DFT results

1. H-covered Ge(111), reaction SiH3CH3(g) + H* → SiH2CH3* + H2(g) (exchange with a surface group; the two bonds swap partners) at a surface Ge atom, 1.25 nm² cell: r2SCAN+rVV10 Si-Ge distance at the transition state (a bond that the reaction forms) 2.93 Å, H-H distance at the transition state (a bond that the reaction forms) 0.93 Å, Si-H distance at the transition state (a bond that the reaction breaks) 1.73 Å, Ge-H distance at the transition state (a bond that the reaction breaks) 2.08 Å, lower bound on the transition state's imaginary frequency 991 cm-1